monoclinic hafnium(IV) oxide [No. 14], Zr-on-Hf substitution complexed with a Zr-on-Hf substitution (Zr_Hf–Zr_Hf), M_tot = 0 μ_B at q = 0, M_tot = 1 μ_B at q = -1; DFT-r2SCAN (remark: one charge would lose its carrier to a band; the host also self-traps holes; such energies were too low in their lab check); E_em for hole capture at q = -1 (vertical, if radiative): 3.84 eV